{"formula": "thallium indium disulfide", "sg": "I4/mcm", "xc": "a calculation of effective masses (r2SCAN on HSE06+D3's structure, without spin-orbit coupling)", "average hole effective mass [m₀]": 0.53, "m*_DOS,e [m₀]": 0.43, "smallest principal value of the conduction-band effective mass tensor [m₀]": 0.28, "electron effective mass in the heaviest direction [m₀]": 0.55, "energy of the next band above the CBM at the same k-point, relative to the CBM [eV]": 2.13, "DOS effective mass m_d* for holes [m₀]": 0.63}